Computed values

Sn6STe5 (space group P-3m1), -4.5% biaxial strain in the (10-10) plane by DFT-r2SCAN => average of the two in-plane principal stresses (tension taken as positive) -3.420 GPa
Sn₃Si₄C₃ (space group No. 160), +1% equibiaxial strain in (0001) by DFT-PBEsol => average of the two in-plane principal stresses (tension taken as positive) 1.360 GPa